When Mn5Ir4 (I4/mmm) is calculated with MACE-MPA-0 (machine-learned potential) (remark: not the ground state), the volume is 12.8 Å³ per atom.

We ran DD-RSH-CAM on C18H4Cl4As4S4 (P-1) (remark: doubtful: the cells may differ in a second way, such as a distortion that only some of them made, so their differences needn't come from the stated change) and found that its computed band gap is 2.39 eV.

When Au2ZnSiSe2Te2 (C2) is calculated with DFT-PBEsol (remark: doubtful), the hole mass (harmonic mean over directions) is 1.068 m_e.

When TiFe2Ge (Fm-3m) (on the lattice of HfFe2Ge) is calculated with DFT (LDA), the net moment is 0.00 μB per atom.

When zinc-blende HgTe (-1% biaxial strain in the (110) plane) is calculated with PET-MAD-S 1.6 (machine-learned potential), the energy relative to the unstrained cell is 0.909 meV/atom and the mean in-plane stress, positive in tension is -0.511 GPa.

We ran PBEsol+DMFT on Ta2NbSiC4 (P3m1) and found that its largest lasting moment of a d shell in the paramagnet is 0.074 μB, its largest instantaneous moment of a d shell is 1.646 μB and its mass enhancement of the quasiparticles is 1.023.

We ran rVV10 on ZrTaReMoS8 (Pmm2) and found that its energy of formation is -1.05 eV per atom.

We ran hybrid DFT (HSE06) on Cs2ThI6 (cesium thorium iodide) (Fm-3m) (remark: doubtful) and found that its hole mass (harmonic mean over directions) is 1.106 m_e.

We ran DD-RSH-CAM on SrAsP (Pna21) and found that its computed band gap is 1.80 eV.

When MgAuCl3 (R-3) is calculated with vdW-DF-cx (remark: doubtful: it includes the strain energy of another functional's geometry), the energy of formation is -1.26 eV per atom.

When t-Se (+1.5% shear strain between [11-20] and [0001]) is calculated with SCAN+rVV10 (remark: doubtful: it relaxed to a cell whose proportions differ from the given one's by over 8%), the mean electron mass is 0.21 electron masses.

When WAg3 (Pm-3m) is calculated with rev-vdW-DF2, the density of states within about 0.2 eV of the Fermi level is 2.122 states/eV per atom and the mean Fermi velocity is 1.811 10⁵ m/s.

We ran hybrid DFT (HSE06) on Pd5AuSb (palladium gold antimonide) (P4/mmm) (remark: doubtful: it includes the strain energy of another functional's geometry) and found that its energy of formation is -0.38 eV per atom.

When Na2IrF6 (sodium iridium fluoride) (P-31m) (at 15 GPa) is calculated with DFT-PBEsol, the net moment is 0.11 μB per atom.

We ran DD-PBE0 on C8H32B6CrO2 (P21/c) (at 6 GPa) (remark: not the ground state; doubtful: the run may have ended in a false, metastable or unconverged electronic or spin state) and found that its computed band gap is 4.72 eV.

When the Pd-Ni-Cu compound PdNiCu3 (C2/c) is calculated with DFT-PBEsol, the energy of formation is -0.02 eV per atom.